Q: What does r2SCAN meta-GGA give for ScAl2BP4 (P3m1)?
A: The electron effective mass m* is 0.22 mₑ.

Task: estimate the DFT (PBEsol) result for Mg3Zn5O8 (Pm, No. 6) (+2% strain applied along the [001] axis).
Answer: electron effective mass m* 0.23 mₑ

Q: What does DFT (PBEsol) give for AgMgHBr2 (Pmmm, No. 47)?
A: The electron effective mass m* is 0.32 mₑ.

Q: What does DFT (PBEsol) give for LiAgF2 (Cm, No. 8) (-2.4% strain applied along the [100] axis)?
A: The electron effective mass m* is 0.76 mₑ.